[r²SCAN] Al5Co6Ge [Cmmm]: rigidity modulus = 121 GPa, modulus of elasticity in tension = 298 GPa
[r²SCAN+rVV10] ordered PbSe0.25S0.75 [R-3m]: rigidity modulus = 32 GPa, modulus of elasticity in tension = 82 GPa
[r²SCAN+rVV10] SnPb3Te4 [Pm-3m]: rigidity modulus = 28 GPa, modulus of elasticity in tension = 70 GPa
[r²SCAN] In2(CN2)3 [R-3c]: rigidity modulus = 31 GPa, modulus of elasticity in tension = 82 GPa
[r²SCAN] In4Mg5Li [P-1]: rigidity modulus = 19 GPa, modulus of elasticity in tension = 51 GPa
[r²SCAN] HfY4N4 [I4/m]: rigidity modulus = 88 GPa, modulus of elasticity in tension = 219 GPa
[r²SCAN+rVV10] GaNdSb2 [I-42d]: rigidity modulus = 38 GPa, modulus of elasticity in tension = 97 GPa
[r²SCAN] AlHf4As [I422]: rigidity modulus = 89 GPa, modulus of elasticity in tension = 219 GPa
[r²SCAN] TiSc4N5 [Immm]: rigidity modulus = 179 GPa, modulus of elasticity in tension = 427 GPa
[r²SCAN] Ga2Ru3Mn4 [P-1]: rigidity modulus = 65 GPa, modulus of elasticity in tension = 170 GPa
[r²SCAN+rVV10] Tl2Pt [I4/mcm]: rigidity modulus = 27 GPa, modulus of elasticity in tension = 72 GPa
[r²SCAN+rVV10] YAlSe3 [P21/c]: rigidity modulus = 22 GPa, modulus of elasticity in tension = 56 GPa
[r²SCAN+U+rVV10] NiS2O6F2 [R-3]: rigidity modulus = 21 GPa, modulus of elasticity in tension = 48 GPa
[r²SCAN] CaSr5O6 [C2/m]: rigidity modulus = 62 GPa, modulus of elasticity in tension = 153 GPa
[r²SCAN] Zr3WN6 [Cmc21]: rigidity modulus = 81 GPa, modulus of elasticity in tension = 213 GPa
[r²SCAN] NiFe8 [C2/m]: rigidity modulus = 87 GPa, modulus of elasticity in tension = 227 GPa
[r²SCAN] W4Ta [I4/m]: rigidity modulus = 137 GPa, modulus of elasticity in tension = 355 GPa [lab value: Ta0.2W0.8 (alloy, Im-3m): Young's modulus = 321 GPa (polycrystal, powder metallurgy, read from smoothed curve)]
[r²SCAN] KSrVO4 [P212121], no spin: rigidity modulus = 35.1 GPa, modulus of elasticity in tension = 89 GPa
[r²SCAN] Au2Mg5 [P63/mmc]: rigidity modulus = 30 GPa, modulus of elasticity in tension = 77 GPa
[r²SCAN] Ba2WO5 [Pnma]: rigidity modulus = 48 GPa, modulus of elasticity in tension = 122 GPa
[r²SCAN] Cu3GeSe4 [Pmn21]: rigidity modulus = 26 GPa, modulus of elasticity in tension = 70 GPa
[r²SCAN] Au3SmLi2 [P4/mmm]: rigidity modulus = 27 GPa, modulus of elasticity in tension = 71 GPa
[r²SCAN] Hf5RbTe8 [C2/m]: rigidity modulus = 25 GPa, modulus of elasticity in tension = 61 GPa
[r²SCAN+rVV10] Cu2BeGeSe4 [I-42m]: rigidity modulus = 35 GPa, modulus of elasticity in tension = 90 GPa
[r²SCAN+rVV10] InRb2Ge4As7 [Cm]: rigidity modulus = 20 GPa, modulus of elasticity in tension = 47 GPa
[r²SCAN] AlPrGe2 [P-3m1]: rigidity modulus = 26 GPa, modulus of elasticity in tension = 69 GPa
[r²SCAN] spinel CdY2S4 [Fd-3m]: rigidity modulus = 24 GPa, modulus of elasticity in tension = 65 GPa
[r²SCAN] Ir5La2B4 [Fmmm]: rigidity modulus = 120 GPa, modulus of elasticity in tension = 304 GPa
[r²SCAN] Ga8MnV [Pm-3m]: rigidity modulus = 65 GPa, modulus of elasticity in tension = 157 GPa
[r²SCAN] Zr8C7 [Fm-3m]: rigidity modulus = 153 GPa, modulus of elasticity in tension = 369 GPa
[r²SCAN+rVV10] ordered Cd0.6Zn0.4Te0.2Se0.8 [Cm]: rigidity modulus = 19 GPa, modulus of elasticity in tension = 50 GPa
[r²SCAN] AlCuOS [P21/c]: rigidity modulus = 22 GPa, modulus of elasticity in tension = 58 GPa